r²SCAN+U predicts that IrCrYO₆ (No. 163) (absolute temperature 600 K) has a frequency below which heat is carried in 100 nm grains (50%) of 75 cm-1 and a frequency below which heat is carried in 100 nm grains (90%) of 198 cm-1. r²SCAN and r²SCAN+rVV10 gives MgCaBaSbAs (No. 36) a refractive indices for light polarised (along a) of 2.938, a refractive indices for light polarised (along b) of 2.944 and a refractive indices for light polarised (along c) of 2.874. r²SCAN + spin-orbit coupling predicts that electrons in MgSn2O3 (Pnma) has a Seebeck coefficient at 600 K (doping 1e+18 per cm³) of -544 μV/K, a Seebeck coefficient at 600 K (doping 1e+19 per cm³) of -348 μV/K, a Seebeck coefficient at 600 K (doping 1e+20 per cm³) of -173 μV/K and a Seebeck coefficient at 600 K (doping 1e+21 per cm³) of -81 μV/K. HSE06 + spin-orbit coupling predicts that holes in Bi₂CaB₄O₁₀ (No. 2) has a highest power factor over relaxation time (300 K) of 10 ×10¹⁰ W/(m K² s), a highest power factor over relaxation time (600 K) of 9.8 ×10¹⁰ W/(m K² s) and a highest power factor over relaxation time (900 K) of 8.9 ×10¹⁰ W/(m K² s).